First-principles data

Task: estimate the HSE06 result for Be on Si's site in 4H-SiC (P63mc) (4H polytype, charge -1, spin 1/2, on the hexagonal site of Si, about Cs symmetry, nucleus: C with 3 Si at 1.85 to 1.86 Å, with the most spin).
Answer: ¹³C Fermi contact term a 74.2 MHz, ¹³C anisotropic hyperfine parameter b (A∥ = a + 2b) 52.6 MHz, net spin within the atom's Voronoi cell 0.576 electrons, s contribution to the site's PAW-sphere spin magnetisation 0.021 electrons and p-orbital spin population in the atom's PAW sphere 0.298 electrons

Q: What does HSE06 give for the B–Be complex (BC–BeC) in diamond (C) (charge 0, spin 1/2, about Cs symmetry, nucleus: C with 4 C at 1.52 to 1.56 Å, 1.52 Å from the atom with the most spin) (remark: probably depends on the cell's size)?
A: The ¹³C Fermi contact term a is -4.68 MHz, the ¹³C anisotropic hyperfine parameter b (A∥ = a + 2b) is 2.69 MHz, the net spin within the atom's Voronoi cell is 0.013 electrons and the p-orbital spin population in the atom's PAW sphere is 0.007 electrons.